DFT results

[DFT (PBEsol)] NH2/NH-terminated β-Si3N4(0001) (6.0 NH2 nm⁻², 6.0 NH nm⁻²), band of the antisymmetric deformation of CH3 bonded to C (mixed with the scissor of CH2 bonded to C and N; 2 modes per cell) at the reacting site after the step N-Hf(NH2)(NEtMe)2* + NH3 → N-Hf(NH2)2(NEtMe)* + HNEtMe (earlier: Hf(NEtMe)4 binds at N-H and loses NEtMe as HNEtMe, then NH3 replaces the grafted group's NEtMe with NH2, releasing HNEtMe), slab model with a cell area of 1.5 nm² (remark: not checked against measurements; the product may have lower forms; rough, from few k-points): in-plane IR intensity per cell (x + y) = 4.6 km/mol
[r²SCAN ΔSCF on r²SCAN+rVV10 geometries] bare monoclinic HfO2(001), C atom (in C5H7O2; bonded to 3 H and C; one of 2 alike) of reacted acetylacetone (enol) (split into C5H7O2 (on Hf) and H (on O)), coverage 0.95 per nm² (remark: not checked against measurements; the surface is metastable, as it has a lower form; other products may be lower): core-level C 1s binding-energy shift relative to C bonded to 3 H and C in gaseous Hacac, a mean over 2 such atoms = -0.09 eV, initial-state part of the C 1s shift (relative to C bonded to 3 H and C in gaseous Hacac, a mean over 2 such atoms) = 1.07 eV, final-state (screening) part of the C 1s shift (relative to C bonded to 3 H and C in gaseous Hacac, a mean over 2 such atoms) = -1.16 eV
[rev-vdW-DF2] Pt(CH3)3Cp adsorbed on Si-terminated PtSi(011) (axes b < a < c) precovered with 15.8 Si per nm², periodic surface cell of 1.58 square nanometres (remark: the search may have missed a lower arrangement of the layer): Bader charge on the adsorbate (net) = -0.03 e, adsorbate-induced work function change = -0.35 eV, highest harmonic wavenumber of the adsorbate = 3158 cm-1
[rev-vdW-DF2 + harmonic transition-state theory] H diffusion into the Mo(100) surface, weakest-bound H adatom, 15.1/nm² coverage (12 per cell), rest still adsorbed on the surface, transfer from the most stable surface site to the most stable site at most 2.15 Å deep, no tunneling correction (remark: not checked against measurements): common logarithm of the first-order rate constant (s⁻¹) at 200 °C = 0.2, common logarithm of the first-order rate constant (s⁻¹) at 300 °C = 2.4, common logarithm of the first-order rate constant (s⁻¹) at 400 °C = 4.0
[HSE06 hybrid DFT] hexagonal La2O3, N_O-Al_La pair, charge +2, spin 1/2, on the O site with 4 La at a mean 2.39 Å, about C1 symmetry, nucleus: La with 7 O at 2.33 to 2.82 Å and 1 N at 2.88 Å, 2.88 Å from the atom with the most spin: atomic spin population (Voronoi partitioning) = 0.007 electrons, N_d↑ − N_d↓ in the atom's PAW sphere = 0.001 electrons, N_f↑ − N_f↓ in the atom's PAW sphere = 0.002 electrons
[optB86b-vdW on r²SCAN geometries] IrAl in Pm-3m, Na_Ir (remark: not checked against measurements): dissolution energy of Na with elemental bulk Na and Ir as reference states = 2.63 eV
[r²SCAN on HSE06 geometries] monoclinic ZrO2 in P21/c, Ni_Zr, charge +2, spin 1, about C1 symmetry, nucleus: O with 1 Ni at 2.00 Å and 3 Zr at 2.19 to 2.66 Å, 2.93 Å from the atom with the most spin (remark: a lower, rearranged state exists; in a test radical the isotropic part was over 25% off the all-electron value): ¹⁷O isotropic hyperfine coupling constant = -8.65 MHz, ¹⁷O dipolar hyperfine coupling T (A∥ = a_iso + 2T) = -7.37 MHz
[LAK on r²SCAN geometries] In-Ga-Zn oxide (amorphous, 1:1:4 metal atomic ratio), Zn atom (bonded to 4 O at 1.92 to 2.05 Å) (the lower in coupling of 2 such), pristine structure from quench run 5 (remark: such values missed their lab check; a learned potential made the glass): ⁶⁷Zn C_Q = -16.8 MHz
[rev-vdW-DF2] substitutional Sc (Si site, 2.6 Å deep) in Si-terminated RhSi(011) (MnP prototype), unit cell with b < a < c (remark: this method missed its lab check on pure metals): substitution energy E_sub (Sc on the Si site, elemental solid reference states) = 0.09 eV, ΔE_seg (this site minus the equivalent site at 4.2 Å depth) = -0.84 eV
[RPBE ΔSCF on r²SCAN+rVV10 geometries] bare cubic TaN(100), distorted, C atom (bonded to 3 H and N; one of 2 alike) of intact adsorbed HNMe2, coverage 0.65 per nm² (remark: not checked against measurements; the thin slab distorts; the surface is metastable, as it has a lower form; the slab is probably too thin, so it may be 0.4 eV off): core-level C 1s binding-energy shift (relative to C bonded to 3 H and N in gaseous HNMe2, after adding the adsorbate-free surface's work function) = -1.29 eV
[r2SCAN meta-GGA] InAl3P4 in P-43m, interstitial H, an ordered alloy: hydrogen Bader net charge at a total defect charge of +1 = -0.55 e, hydrogen Bader net charge at a total defect charge of -1 = -0.77 e
[DD-r²SCAN] zinc-blende ZnS in F-43m, Ag on Zn's site next to Na on Zn's site, in its lowest form at each charge (remark: not checked against measurements): lowest principal value of the elastic dipole tensor for q = -1, E_F = E_VBM (positive = expansive) = 5.5 eV, intermediate principal component of the defect elastic dipole in charge state -1, Fermi energy at the valence-band maximum, positive for a defect that expands the host = 10.9 eV, maximum eigenvalue of the elastic dipole tensor P_ij for q = -1 and E_F = E_VBM (positive = expansive) = 11.0 eV